Crystal; Space group; Case; Theory; Remark; Result
VNbCN; R3m; -; GGA-PBE; -; density of states within about 0.4 eV of the Fermi energy 0.471 states/eV per atom
Zr₂S₃Se; -; two-dimensional structure; r2SCAN meta-GGA; -; conduction-band effective mass 0.45 m₀
Ge2P2Te; P-3m1; sheet, 3 layers; PBE+D3(BJ); doubtful; cleaving energy 0.63 J/m²
CdZnS₂ (cadmium zinc sulfide); R3m, #160; (112̄0)-oriented surface, 9.8-Å-thick slab; DFT-LDA; -; γ_surf 0.49 J/m²